{"compound": "antipolar orthorhombic (Pbca) Hf0.5Zr0.5O2 with La on 6.25% of the cation sites and compensating vacancies on 1.56% of the O sites", "system": "clamped to the polar phase's (001) plane at -3% biaxial strain, in its own lowest orientation, one quasi-random Hf15Zr15La2O63 cell", "method": "DFT (LDA)", "remark": "not checked against measurements", "smallest pseudocubic lattice constant [angstrom]": 4.872, "intermediate pseudocubic lattice parameter [angstrom]": 5.068, "longest pseudocubic lattice parameter [angstrom]": 5.271}
{"compound": "(Sc, Ta)-codoped t-ZrO2 (P42/nmc) with dopants on 12.5% and 12.5% of cation sites, respectively", "system": "stress-free, one quasi-random Zr24Sc4Ta4O64 cell", "method": "DFT-r2SCAN", "remark": "not checked against measurements; the tetragonal cell is distorted, and is tetragonal only on average", "smallest pseudocubic lattice constant [angstrom]": 5.075, "intermediate pseudocubic lattice parameter [angstrom]": 5.083, "longest pseudocubic lattice parameter [angstrom]": 5.265}
{"compound": "Hf0.5Zr0.5O2 in the antipolar Pbca structure, dual-substituted on the cation sublattice with 12.5% Sc and 12.5% Nb", "system": "stress-free, one quasi-random Hf12Zr12Sc4Nb4O64 cell", "method": "r²SCAN+rVV10", "remark": "not checked against measurements", "smallest pseudocubic lattice constant [angstrom]": 4.982, "intermediate pseudocubic lattice parameter [angstrom]": 5.045, "longest pseudocubic lattice parameter [angstrom]": 5.214}
{"compound": "monoclinic (P21/c) HfO2 with La on 6.25% of the cation sites, Gd on 6.25% of the cation sites and compensating vacancies on 3.12% of the O sites", "system": "stress-free, one quasi-random Hf28La2Gd2O62 cell", "method": "DFT-HSE06", "remark": "not checked against measurements", "smallest pseudocubic lattice constant [angstrom]": 5.175, "intermediate pseudocubic lattice parameter [angstrom]": 5.226, "longest pseudocubic lattice parameter [angstrom]": 5.337}